Simulation summary

AsCNaTi2 (P4mm), lattice parameters set to NaTi2CP values by PBEsol (remark: doubtful) => density of states within about 0.2 eV of the Fermi energy 0.439 states/eV per atom
CaGa2 (P6_3/mmc), biaxially strained by +2% in the (0001) plane, cell otherwise fixed by PET-OMat-S (machine-learned potential) (remark: without LO-TO splitting) => maximum zone-center phonon frequency (no LO-TO splitting) 215 cm⁻¹
elpasolite cesium sodium scandium chloride by PBEsol => lowest q = 0 optical phonon frequency ν_opt (minus sign if imaginary) 34.12 cm⁻¹, average electronic part of the relative permittivity 3.026, directionally averaged long-wavelength refractive index 1.740, birefringence Δn (ne − no) 0.000
MoS4Sn (P-6m2), (0001) biaxial strain, ε = -1% by PBE+D3(BJ) => (0001) out-of-plane strain 0.356 %
GeSi3 (R3m), under 1 GPa pressure by PBEsol => computed minimum vertical band gap 1.101 eV
tetragonal barium titanate (P4mm), (001) biaxial strain, ε = +1% by rigid-ion Morse (force field) (remark: doubtful) => E(ε) − E(0) 1.614 meV atom⁻¹, average of the two in-plane principal stresses (tension taken as positive) 2.016 GPa
GeSi4C5 (P3m1), -0.5% biaxial strain in the (0001) plane by TPSS => computed minimum vertical band gap 2.697 eV
Al5P3As2 (I-4m2), -1.5% biaxial strain in the (110) plane by r2SCAN (remark: without LO-TO splitting) => maximum zone-center phonon frequency (no LO-TO splitting) 467 cm⁻¹